Simulation summary

RPBE on r2SCAN geometries gives Nb migration by the vacancy mechanism in ZrSi2 in Cmcm (on Zr's site, paired with a vacancy of Zr, axes c < a < b) (remark: the same calculation in r2SCAN missed its lab check) an extrinsic diffusion activation energy (fixed vacancy concentration) of 4.79 eV.

RPBE on r2SCAN geometries predicts that vacancy-mediated migration of lanthanum in cubic NiSi2 in Fm-3m, No. 225 (replacing silicon, with a silicon-site vacancy as its partner) (remark: the same calculation in r2SCAN missed its lab check; an upper bound) has an extrinsic diffusion activation energy (fixed vacancy concentration) of -0.94 eV.

DFT (r2SCAN) predicts that Ga migration by the vacancy mechanism in NbN in P-6m2 (on Nb's site, paired with a vacancy of Nb) (remark: this method missed its lab check) has an extrinsic diffusion activation energy (fixed vacancy concentration) of 2.09 eV.

RPBE on r2SCAN geometries predicts that vacancy-mediated migration of yttrium in tetragonal Ru2Al3 in I4/mmm, No. 139 (replacing aluminum, with an aluminum-site vacancy as its partner) (remark: the same calculation in r2SCAN missed its lab check; an upper bound) has an extrinsic diffusion activation energy (fixed vacancy concentration) of 1.23 eV.

DFT (r2SCAN) gives vacancy-mediated migration of rhodium in cubic RuAl in Pm-3m, No. 221 (replacing ruthenium, with a ruthenium-site vacancy as its partner) (remark: this method missed its lab check) an extrinsic diffusion activation energy (fixed vacancy concentration) of 2.12 eV.

DFT (r2SCAN) predicts that Os migration by the vacancy mechanism in VN in P-6m2 (on N's site, paired with a vacancy of N) (remark: this method missed its lab check) has an extrinsic diffusion activation energy (fixed vacancy concentration) of 1.97 eV.

optB86b-vdW on r2SCAN geometries predicts that vacancy-mediated migration of nickel in cubic HfC in Fm-3m, No. 225 (replacing carbon, with a carbon-site vacancy as its partner) (remark: the same calculation in r2SCAN missed its lab check) has an extrinsic diffusion activation energy (fixed vacancy concentration) of 2.97 eV.